Calculated properties

Formula  Case  Functional  Remark  log10(rate on TiSi<sub>2</sub>(001) / rate on SiO<sub>2</sub>) at 250 °C
bare C54-TiSi2(001) versus amorphous SiO2 with 4.1 OH per nm²  initial uptake of MoCl5 after the inhibitor bis(dimethylamino)dimethylsilane (100 Pa; a full layer wherever it stays), precursor at 10 Pa  transition-state theory on rev-vdW-DF2//r2SCAN+rVV10 (no better than guessing on published processes)  this method missed its lab check on sticking probabilities; first steps on ideal surfaces, not a film's selectivity; one patch of a glass that a learned potential made; the slab has a lower form; this approach missed its lab check on selectivity  9.2